Computed values

Q: What does HSE06 on r²SCAN+rVV10 geometries give for an unsupported 2-cation-layer (001) slab cleaved from ferroelectric o-Hf0.5Zr0.5O2 (Pca21) (polar axis c, Hf and Zr in alternate planes, with 2 H2O taken up on each face per 26 Å² cell) (remark: not checked against measurements; it may have no barrier to the lower form; sensitive to the arrangement of H; only metastable)?
A: The vacuum level of the positively polarized surface relative to the negatively polarized surface is -0.37 eV.

Task: estimate the ωB97M-V/SMD//B3LYP-D4 result for the third intermediate in the aqueous cleavage of the Si-N bond of Si(NH2)2F-NHSiH3 (a cluster model of silicon nitride) by F⁻ (2 further explicit waters, etchant at 1 mol/L, associative path; at this point: adduct).
Answer: Si-N Wiberg bond order (bond to the leaving group) 0.61, q_IAO(central Si) 1.82 e, IAO partial charge of the leaving nitrogen atom -1.20 e and Wiberg bond index of the newly formed Si–O bond 0.57

Q: What does r²SCAN on r²SCAN+rVV10 geometries give for a C atom (in CH3Ga; bonded to 3 H and Ga) of reacted GaMe3 (split into CH3Ga (on Ir) and 2 × CH3 (on Ir)) on Ir(111)-(2×2) with 0.25 ML of O in fcc sites (coverage 0.98 per nm²) (remark: other products may be lower)?
A: The Bader atomic charge q(C) in the electronic ground state is -0.42 e, the atoms-in-molecules (AIM) charge on C with the core vacancy present and its charge counted is -1.20 e and the screening electrons gained by the adsorbate with the core hole (Bader count, which overstates charge transfer) is 0.76.

Q: What does transition-state theory on rev-vdW-DF2//r²SCAN+rVV10 give for the reaction APTES → C9H22NO3Si* + H* (by N-H scission; APTES = (3-aminopropyl)triethoxysilane) on amorphous HfO2 with 6.7×10¹⁴ OH/cm² (1.19 nm² cell, gas at 10 Pa) (remark: this method missed its lab check on sticking probabilities; a higher saddle may lie on the way; an unconfirmed saddle; one patch of a glass that a learned potential made; with estimated vibrations)?
A: The log10 of the forward rate constant from the adsorbed state (s⁻¹) at 250 °C is -0.6.

Task: estimate the binary-encounter-Bethe (BEB) theory on Hartree-Fock orbitals with an ωB97M-V threshold result for gaseous GeHCl (name: chlorogermylene) (remark: not checked against measurements).
Answer: energy of the electron-impact ionisation cross-section maximum 60 eV

Task: estimate the ωB97X-D3(BJ) result for gaseous GeCl2(OH)2⁺ (doublet, cation of: dichlorodihydroxygermane).
Answer: distance between the central Ge atom and a coordinating Cl atom 2.195 Å, distance between the central Ge atom and a coordinating O atom 1.702 Å, Cl–Ge–Cl valence angle 74 degrees, bond angle ∠(Cl–Ge–O) 117 degrees and O–Ge–O valence angle 111 degrees

Q: What does rev-vdW-DF2//r²SCAN+rVV10 give for a full inhibitor layer of (dimethylamino)trimethylsilane (bound by SiMe3(NMe2) → SiC5H14N* + ½ H2) on bare Cu(111) (1.48 nm² cell, 2.7 molecules per nm²) (remark: r2SCAN+rVV10 missed its lab check on layers' densities and losses; the full layer is unfavourable at 200 °C and 100 Pa; the full layer's count is a toss-up; this layer may not form)?
A: The mean ΔE_r per molecule is 0.28 eV and the reaction energy for re-adsorption of the most weakly bound molecule is 0.39 eV.

Q: What does r²SCAN+rVV10//rev-vdW-DF2 give for *Al(C2H5)3I + *ScI2 → *Al(C2H5)2I + *Sc(C2H5)I2 on the mixed Al/Sc-terminated Al3Sc(111) surface (remark: the same calculation in rev-vdW-DF2 missed its lab check; the saddle is only one stage's, and another may be higher; DFT didn't follow the whole path)?
A: The E_act vs. separately adsorbed reactants is 0.45 eV.

Q: What does DFT-r2SCAN give for an O atom (bonded to 1 In, 1 Ga and 2 Zn at 1.88 to 2.37 Å) in amorphous InGaZnO4 of low density (5.53 g/cm³) (defect-free, quenched sample 3) (remark: such values missed their lab check; a learned potential made the glass; the sign means little, as η is near 1)?
A: The C_Q(¹⁷O) is -3.86 MHz and the quadrupolar asymmetry is 0.97.

Q: What does HSE06 on r²SCAN+rVV10 geometries give for a rhombohedral-stacked MoS2 bilayer in the AbA BcB configuration (under a vertical pressure of 0.5 GPa, sites lettered from the bottom, anions in capitals) (remark: not checked against measurements)?
A: The VB1–VB2 splitting at K is 62 meV and the average electrostatic potential at the top-layer atoms relative to the bottom-layer atoms is -55.9 mV.

Task: estimate the ωB97M-V//ωB97X-D3(BJ) result for the gas-phase dissociative ionization e⁻ + GaH2(OMe) → GaH2⁺ + OCH3 + 2 e⁻ (remark: not checked against measurements).
Answer: thermodynamic threshold energy at 0 K 10.90 eV

Q: What does a collision-limit estimate on ωB97M-V//PBE0-D3(BJ) give for the gas-phase reaction Si(nBu)(OMe)3 → Si(OMe)3 + nBu (remark: not checked against measurements)?
A: The log10 of the upper-bound first-order rate constant (s⁻¹) in the high-pressure limit at 200 °C is -23.6, the log10 of the upper-bound first-order rate constant (s⁻¹) in the high-pressure limit at 300 °C is -15.9 and the log10 of the upper-bound first-order rate constant (s⁻¹) in the high-pressure limit at 400 °C is -10.5.

Q: What does DFT-r2SCAN give for an added Cd atom in organosilicate glass (SiCOH), methyl-to-silicon ratio 2:3 (charge 0, mean over cells) (remark: not checked against measurements; the glass is a bond-switching model)?
A: The effective migration barrier over 10 Å, measured from the lowest site is 0.56 eV.

Task: estimate the DD-RSH-CAM result for S on O's site in B-Nb2O5 (C2/c) (on the 8f site with 2 Nb neighbours at a mean 1.94 Å).
Answer: (4+/0) level relative to the valence band maximum 3.40 eV and (4+/0) level's depth below the conduction band minimum 1.57 eV

Task: estimate the r²SCAN ΔSCF on HSE06 geometries result for an O atom (bonded to 1 Zn at 2.06 Å and 3 Hf at 2.15 to 2.20 Å; 4.7 Å from the defect's centre; 2.6 Å into the amorphous HfO2 from the interface) at an O vacancy (charge +2; 5.8 Å into the amorphous HfO2 from the interface) in a stack of amorphous HfO2 on amorphous InGa3Zn2O8 (remark: atoms' shifts narrowly missed their lab check; one small model of the interface).
Answer: O 1s CLS vs. the same atom with the defect absent 0.91 eV

Q: What does binary-encounter-Bethe (BEB) theory on Hartree-Fock orbitals with an ωB97M-V threshold give for gaseous Se(vinyl)2 (name: divinylselenium) (remark: not checked against measurements)?
A: The electron-impact TICS at 10 eV is 0.525 Å², the electron-impact TICS at 12 eV is 1.23 Å², the electron-impact TICS at 15 eV is 2.97 Å², the electron-impact TICS at 20 eV is 5.84 Å², the electron-impact TICS at 30 eV is 9.98 Å² and the electron-impact TICS at 50 eV is 13.2 Å².

Task: estimate the PBE0-D3(BJ)/SMD//B3LYP-D4 result for the reaction in water with HF and Si(OH)3(OAl(OH)2(H2O)) as reactants and SiF(OH)3 and Al(OH)3(H2O) as products (undissociated molecules at 1 mol/L in pure water, no explicit solvent) (remark: checked against only a few measurements; the continuum hydrates HF too weakly).
Answer: reaction Gibbs energy Δ_rG at 25 °C -14.5 kJ mol⁻¹

Q: What does r²SCAN+rVV10 give for one triplet O2 molecule in hydrogenated amorphous silicon carbonitride (SiCN:H) with 39% H (modelled as Si36N22C28H54) (at one cell's bottleneck, centred 1.9 Å from the nearest atom of the undisturbed glass, closest contact O to H 2.30 Å) (remark: not checked against measurements; the glass is a bond-switching model; the search can miss sites where the gas takes an electron or reacts)?
A: The permeation barrier (highest point on the lowest-barrier path through the glass, relative to the free gas) is 0.02 eV, the E_TS − E_min for diffusion (TS: highest point of the easiest path through the glass, min: lowest-energy site) is 0.27 eV and the ΔZPE (permeation barrier) is 0.03 eV.

Task: estimate the optB88-vdW//rev-vdW-DF2 result for CH3CH(CH3)OH adsorbed on W(110) (remark: the same calculation in rev-vdW-DF2 missed its lab check on binding energies).
Answer: G_ads (harmonic), 10 Pa, 200 °C 0.14 eV, G_ads (harmonic), 10 Pa, 300 °C 0.39 eV and G_ads (harmonic), 10 Pa, 400 °C 0.63 eV

Task: estimate the ωB97M-V//ωB97X-D3(BJ) result for the reaction TaF5(thf)(g) + e⁻ → TaF5⁻(g) + THF(g) (thf: tetrahydrofuran) (remark: not checked against measurements).
Answer: thermodynamic threshold energy at 0 K 0.14 eV

Q: What does PBE0-D3(BJ) give for gaseous In(allyl)Cl2?
A: The dipole moment is 3.60 D, the highest occupied molecular orbital eigenvalue, ε_HOMO is -7.37 eV, the calculated H-L gap is 5.38 eV, the E_ZPVE is 189.0 kJ mol⁻¹, the standard entropy S° at 298 K is 413 J/(mol K) and the harmonic wavenumber of the strongest infrared band is 364 1/cm.

Task: estimate the ωB97M-V/SMD//B3LYP-D4 result for the intermediate in the aqueous cleavage of the Si-H bond of Si(GeH3)2F-H (a cluster model of SiGe) by F⁻ (3 further explicit waters, etchant at 1 mol/L, associative path; at this point: adduct).
Answer: Si-H Wiberg bond order (bond to the leaving group) 0.91, q_IAO(central Si) 0.89 e and IAO partial charge of the leaving hydrogen atom -0.18 e

Task: estimate the DFT-r2SCAN result for a-In-Ga-Zn-O (In:Ga:Zn = 5:1:6) containing an H_i defect (charge -1, as a hydroxyl whose O is bonded to Zn at 2.02 Å, In at 2.13 Å, In at 2.37 Å, with the next O 1.91 Å from H) (remark: a learned potential made the glass; this method's wavenumbers just missed their lab check).
Answer: harmonic O–H bond-stretching wavenumber 3310 1/cm, O–H bond distance 0.987 Å and H Bader charge 0.62 e

Q: What does LAK + Boltzmann transport with a constant mean free path give for Li2CdGe (Fm-3m) (r2SCAN structure) (remark: the same calculation in r2SCAN missed its lab check; the lattice has imaginary phonons at 295 K in one or more functionals; the mean Hall coefficient's sign depends on the scattering that is assumed)?
A: The ordinary low-field Hall coefficient R_H at 295 K (negative for electrons) is 0.721 ×10⁻¹⁰ m³/C.